First-principles data

- a (001) superlattice of anatase TiO2 and ZrO2, 2 and 1 cation planes in turn, stress-free, space group C2/c, the ideal anatase cell's axes a ≤ b, single domain at 0 K and fixed strain: DFT-LDA (remark: the same calculation in r2SCAN+rVV10 missed its lab check; one mode may be slightly unstable) directionally averaged static relative permittivity εr 39.9, static εr normal to the layers 21.4, a-axis static dielectric constant 49.1, b-axis static dielectric constant 49.1, zero-frequency relative permittivity for E ∥ c 21.4
- cubic BAs [F4̄3m, cubic], nearest-neighbor V_As–Be_B pair, in its lowest form at each charge: DD-r2SCAN (remark: not checked against measurements) lowest principal elastic dipole moment at charge 0 (positive sign: defect expands the lattice) -6.8 eV, intermediate eigenvalue of the elastic dipole tensor in charge state 0 (positive for lattice expansion) 0.7 eV, highest principal component of the elastic dipole tensor, P_max (charge state 0, positive for expansion of the host) 0.7 eV
- amorphous In-Ga-Zn-O (In:Ga:Zn = 1:1:4), 14 non-hydroxyl O atoms (those within 4 Å of the defect) at an O vacancy holding two H (charge +2; as one H on metal and a hydroxyl; the missing O was bonded to 1 In, 1 Ga and 2 Zn; nearest metals Ga at 1.9 Å, Zn at 2.0 Å, In at 2.6 Å, Ga at 3.3 Å and Zn at 3.5 Å): r²SCAN (remark: not checked against measurements; a learned potential made the glass; the structure isn't a minimum in HSE06; without the cell's charged background, about 0.2 eV higher per unit of positive charge) mean initial-state ΔEB(O 1s) relative to the same atoms with no defect 0.19 eV
- As_In near the HfO₂/In-terminated InAs(001) interface, 3.5 Å into the InAs from interface 2, the lower cation-terminated (001) face of InAs against HfO2, at a site bonded to 4 As: HSE (remark: one site in one model; one charge is only metastable; this method missed its lab check; includes rebonding) mass-weighted distortion ΔQ (+2/0) 22.3 amu^½ Å
- (101̄4) MgCl₂, reaction Mg* + 2 Cl* + 2 SMe2(g) → Mg vacancy + MgCl2(SMe2)2(g) at a top Mg atom (originally bonded to 5 Cl), 1.56 nm² cell: rev-vdW-DF2//r2SCAN+rVV10 (remark: not checked against measurements) total reaction energy per atom removed 1.30 eV
- HfZrO4 [Pc], Si on Hf's site next to W on Hf's site, polar orthorhombic phase, Hf and Zr in alternate (001) planes, charge 0, spin 1, about C1 symmetry, nucleus: Zr with 7 O at 2.11 to 2.30 Å, 3.36 Å from the atom with the most spin: r2SCAN on HSE06 geometries net unpaired spin inside the atomic Voronoi polyhedron 0.013 electrons
- a-GaZnO (Ga:Zn = 2:1), Ga atom (with a share of the trapped electrons; neighbours O at 1.84, 1.86 and 2.03 Å; nearest metal Ga at 2.37 Å; 1.58 Å from the defect) at an O vacancy (charge 0; the missing O was bonded to 3 Ga; nearest metals Ga at 1.6 Å, Ga at 1.7 Å, Zn at 3.4 Å, Zn at 3.4 Å and Ga at 3.5 Å): LAK on r2SCAN geometries (remark: such values missed their lab check; a learned potential made the glass; includes a lasting rearrangement of the glass) C_Q(⁷¹Ga) 31.8 MHz, EFG asymmetry parameter η 0.81
- potassium in place of an ruthenium atom in amorphous Ru₅₀Ti₅₀, mean over sites: r²SCAN (remark: a learned potential made the glass) K Bader charge 0.46 e, Bader atomic volume of K 14.2 Å3, local moment on the K atom 0 μ_B, distance from K to its nearest neighbor 2.59 Å
- fcc Au Σ11 (113)[11̄0] symmetric tilt grain boundary containing C solute, one solute atom per 0.71 nm²: r²SCAN (remark: only its sign was checked against measurements) Rice-Wang strengthening energy per solute atom (positive = strengthening, negative = embrittling), solute left at its as-cleaved site -0.57 eV, ΔW_sep per unit area, no solute redistribution after cleavage -0.13 J m⁻²
- amorphous In-Ga-Zn-O (In:Ga:Zn = 5:1:6), O atom (bonded to 2 In and 2 Zn; 2.96 Å from the defect) at interstitial H (charge -1; as a hydroxyl; nearest metals Zn at 2.4 Å, Zn at 2.4 Å, Zn at 2.4 Å, Ga at 2.6 Å and In at 2.7 Å): r²SCAN (remark: such values missed their lab check; a learned potential made the glass; it may ionize in a larger cell; metals trap two of the electrons, and in HSE06 such forms are almost never as stable as charge +1; includes a lasting rearrangement of the glass; the sign means little, as η is near 1) NQCC C_Q for ¹⁷O 2.35 MHz, EFG asymmetry parameter η 0.93
- interstitial oxygen near the interface between Si₂N₂O and Si(001), 8.2 Å into the Si from interface 1, bonded to 2 Si at charge 0, Fermi level at the VBM of Si, against O2 molecules: r²SCAN (remark: one site in one model; not checked against measurements) formation energy, charge state 0 -2.84 eV
- bare Rh(111), ordered monolayer of the phosphonic acid C11H26NO3P (R-PO(OH)2 → RPO3H* + ½ H2, R = 11-aminoundecyl), 3.22 molecules per nm², 1 per cell: optB88-vdW on rev-vdW-DF2 geometries (remark: this kind of calculation missed its lab check; such changes were mostly too negative; noisy by about 0.05 eV) work-function modification Δϕ due to the coating -1.94 eV